Calculated properties

When Na2Ca3I8 (C2/m) is calculated with r2SCAN with spin–orbit coupling, the valence-band spin splitting Δv is 0.00 meV, the valence-band spin-splitting coefficient α is 0.00 eV Å, the SOC-induced conduction-band spin splitting is 0.00 meV and the conduction-band spin-splitting coefficient α is 0.00 eV Å.